Simulation summary

At the DFT (r2SCAN) level, Ag1 Ca2 Cu1 F8 [P-1] shows an RMS atomic displacement (Cu, a axis, 298 K) of 0.113 Å, a u_rms(Cu) along b at 298 K of 0.098 Å, a 298 K rms displacement ⟨u_c²⟩^(1/2) of copper atoms of 0.106 Å, an RMS atomic displacement (F, a axis, 298 K) of 0.117 Å, a u_rms(F) along b at 298 K of 0.115 Å and a 298 K rms displacement ⟨u_c²⟩^(1/2) of fluorine atoms of 0.116 Å.

According to DFT (r2SCAN), Ag1 O4 Ru1 [I4_1/a] has a 298 K rms displacement ⟨u_c²⟩^(1/2) of silver atoms of 0.139 Å, an rms displacement of Ag perpendicular to c at 298 K of 0.119 Å, a 298 K rms displacement ⟨u_c²⟩^(1/2) of ruthenium atoms of 0.120 Å, an rms displacement of Ru perpendicular to c at 298 K of 0.095 Å, a 298 K rms displacement ⟨u_c²⟩^(1/2) of oxygen atoms of 0.134 Å and an rms displacement of O perpendicular to c at 298 K of 0.122 Å.

According to DFT (r2SCAN), kotoite (Mg3(BO3)2) has an RMS atomic displacement (O, a axis, 298 K) of 0.065 Å, a u_rms(O) along b at 298 K of 0.077 Å and a 298 K rms displacement ⟨u_c²⟩^(1/2) of oxygen atoms of 0.069 Å.

At the r2SCAN+U level, Ni1 O6 Pu1 Sr1 [C2/c] shows an RMS atomic displacement (Sr, a axis, 298 K) of 0.096 Å, a u_rms(Sr) along b at 298 K of 0.097 Å, a 298 K rms displacement ⟨u_c²⟩^(1/2) of strontium atoms of 0.077 Å, an RMS atomic displacement (Ni, a axis, 298 K) of 0.075 Å, a u_rms(Ni) along b at 298 K of 0.067 Å and a 298 K rms displacement ⟨u_c²⟩^(1/2) of nickel atoms of 0.091 Å.